Simulation summary

Q: What does r2SCAN+rVV10 give for the etch step SOCl2(g) → Cl (on 1 Ga) + SOCl (on 1 As) (SOCl2 breaking its S-Cl bond) on bare (110) surface of GaAs (1.35 nm² surface cell)?
A: The chlorine–sulfur separation in the transition state for the bond that breaks is 2.25 angstrom.